- aqueous conversion of [Zn(C6H5O2)(H2O)4]⁺ (octahedral, singlet, ligand bound by 1 phenolic O and 1 phenolic OH, protonated at coordinated phenolic O) to [Zn(C6H5O2)(H2O)3]⁺ (trigonal bipyramidal, singlet, ligand bound by 1 phenolic O and 1 phenolic OH, protonated at coordinated phenolic O), balanced by liquid water; ligand, in any protonation state: catecholate: ωB97M-V/SMD//B3LYP-D4 with no outer waters (remark: not checked against measurements) change in standard Gibbs free energy at 25 °C 6.1 kJ mol⁻¹